Crystal & Symmetry & Functional & Result & observed \\
\hline
CsGa3Ge3Te2 & Amm2 & DFT-r2SCAN & density ρ 5.17 g cm⁻³; cohesive energy E_c 3.12 eV per atom; total density of states (TDOS) at E_F 0.366 per eV per atom & - \\
Rh2H3 & R3m & DFT-r2SCAN & density ρ 9.13 g cm⁻³; cohesive energy E_c 3.54 eV per atom; total density of states (TDOS) at E_F 0.656 per eV per atom & - \\
MgPdAl & P4/nmm & DFT-r2SCAN & density ρ 4.75 g cm⁻³; cohesive energy E_c 3.60 eV per atom; total density of states (TDOS) at E_F 0.463 per eV per atom & - \\
ThHf & Pnma & DFT-r2SCAN & density ρ 12.48 g cm⁻³; decomposition energy ΔE_d (compound minus competing phases) 136 meV/atom; cohesive energy E_c 6.02 eV per atom; total density of states (TDOS) at E_F 0.76 per eV per atom & - \\
NaTl3F4 & R-3m & DFT-PBE & density ρ 7.31 g cm⁻³; decomposition energy ΔE_d (compound minus competing phases) 62 meV/atom; cohesive energy E_c 3.38 eV per atom & - \\
Pb2BiBrCl6 & Immm & r²SCAN+rVV10 & density ρ 5.83 g cm⁻³; decomposition energy ΔE_d (compound minus competing phases) 137 meV/atom; cohesive energy E_c 2.99 eV per atom & - \\
SeO2 & Pmc21 & DFT-r2SCAN & density ρ 4.16 g cm⁻³; decomposition energy ΔE_d (compound minus competing phases) 8 meV/atom; cohesive energy E_c 3.43 eV per atom & SeO2 (downeyite, P42/mbc): density 4.161 g/cm³ (X-ray) \\
Ba2PdTe4 & Immm & r²SCAN+rVV10 & density ρ 6.26 g cm⁻³; decomposition energy ΔE_d (compound minus competing phases) 148 meV/atom; cohesive energy E_c 3.91 eV per atom; total density of states (TDOS) at E_F 0.34 per eV per atom & - \\
Mg2Pt2SnSb & R3m & DFT-r2SCAN & density ρ 9.04 g cm⁻³; decomposition energy ΔE_d (compound minus competing phases) 2 meV/atom; cohesive energy E_c 4.19 eV per atom; total density of states (TDOS) at E_F 0.41 per eV per atom & - \\
RbCu3Br2Cl2 & C2 & DFT-r2SCAN & density ρ 3.91 g cm⁻³; decomposition energy ΔE_d (compound minus competing phases) 40 meV/atom; cohesive energy E_c 3.08 eV per atom & - \\
Li2RhSi2 & I4/mmm & DFT-r2SCAN & density ρ 4.24 g cm⁻³; decomposition energy ΔE_d (compound minus competing phases) 420 meV/atom; cohesive energy E_c 3.73 eV per atom; total density of states (TDOS) at E_F 0.26 per eV per atom & - \\
KNaRhH5 & Pmm2 & DFT-r2SCAN & density ρ 2.67 g cm⁻³; decomposition energy ΔE_d (compound minus competing phases) 52 meV/atom; cohesive energy E_c 2.71 eV per atom & - \\